Computed values

We ran r²SCAN on LaEuAl$_{2}$O$_{6}$ (space group Imm2, no. 44) and found that its magnetization is 0.66 T and its spin polarisation at the Fermi level is 100 %. When K2BaSbF (space group P4/mmm) is calculated with r2SCAN+rVV10, the energy above hull (E$_{hull}$) is 0.0 meV/atom, the atomization energy per atom is 3.36 eV atom⁻¹, the mass per unit volume is 3.97 g/cc and the ΔH$_{f}$ (incl. SOC) is -1.812 eV atom⁻¹. We ran HSE06 on AcIBr2 (space group Cmcm) and found that its computed direct band gap is 4.01 eV, its computed band gap with SOC is 3.55 eV and its computed direct band gap with SOC is 3.91 eV. We ran r2SCAN+rVV10 on Rb3U3TiS8 (space group R-3m) and found that its DOS at E$_{F}$ is 0.29 per eV per atom. When Ba$_{2}$Ag$_{6}$In (space group P$\bar{3}$m1, no. 164) is calculated with r²SCAN, the Ba 5p orbital occupancy per atom is 6.0, the band center ε_5p − E$_{F}$ of occupied Ba states is -13.95 eV, the Ag 4d orbital occupancy per atom is 9.9, the band center ε_4d − E$_{F}$ of occupied Ag states is -4.82 eV, the In 5s orbital occupancy per atom is 1.6 and the band center ε_5s − E$_{F}$ of occupied In states is -5.41 eV. When ScHf3Zr6 (space group C2/m) is calculated with r²SCAN, the average volume per atom is 23.1 Å³/atom. When ZnZrCl6 (space group P-31c) is calculated with r2SCAN+rVV10, the m$_{h}$ (∥ ab) is 4.3 m0 and the hole effective mass along the c axis is 15 m0. We ran r2SCAN+rVV10 on NbTeSe$_{4}$ (space group C2/c, no. 15) and found that its interband imaginary permittivity ε″ at 3 eV is 11 and its interband imaginary permittivity ε″ at 5 eV is 9.4. We ran r2SCAN+U on Ag2CuMnF8 (space group I-4m2) and found that its logarithmic volume derivative of the magnetic moment is -0.20 and its hydrostatic bulk modulus is 58.5 GPa. We ran r²SCAN on BaSrSi$_{4}$O$_{4}$N$_{4}$ (space group P1, no. 1) and found that its B$_{0}$ is 102 GPa. We ran r2SCAN+rVV10 shifted to the HSE06 gap on Cs$_{2}$(N$_{3}$)I (space group P4/mbm, no. 127) and found that its zero-frequency electronic refractive index is 1.78, its ε$_{∞}$ is 3.18, its refractive index at 589 nm is 1.82, its birefringence Δn at long wavelengths is 0.160, its optical birefringence at 589 nm is 0.178 and its Abbe number (ν$_{d}$) is 30. We ran r²SCAN on SrCu$_{3}$Sn$_{2}$ (space group C2/m, no. 12) and found that its average Sr Bader charge is 1.38 e, its average Cu Bader charge is -0.24 e and its average Sn Bader charge is -0.33 e. We ran r²SCAN on ZrTaMn$_{2}$ (space group P4/mmm, no. 123) and found that its elastic constant C$_{11}$ is 365 GPa, its elastic constant C$_{12}$ is 108 GPa, its elastic constant C$_{13}$ is 103 GPa, its elastic constant C$_{33}$ is 353 GPa, its elastic constant C$_{44}$ is 56.8 GPa and its elastic constant C$_{66}$ is 60.5 GPa. We ran r²SCAN on Sr$_{5}$Ag$_{2}$O$_{8}$ (space group I4/mmm, no. 139) and found that its Ag 4d orbital occupancy per atom is 9.1, its barycentre of the filled part of the Ag 4d band referenced to the valence band edge E$_{v}$ is -4.38 eV, its O 2p orbital occupancy per atom is 5.2 and its barycentre of the filled part of the O 2p band referenced to the valence band edge E$_{v}$ is -1.43 eV. When TiVO$_{4}$ (space group Cmmm, no. 65) is calculated with r2SCAN+U shifted to the HSE06 gap, the zero-frequency electronic refractive index is 2.50, the ε$_{∞}$ is 6.26, the refractive index at 589 nm is 2.65, the birefringence Δn at long wavelengths is 0.105, the optical birefringence at 589 nm is 0.116 and the optical absorption edge at 1 μm⁻¹ (direct transitions only) is 2.70 eV. When Cs2KLiSe2 (space group Ibam) is calculated with HSE06, the computed direct band gap is 3.27 eV and the computed band gap with SOC is 3.06 eV.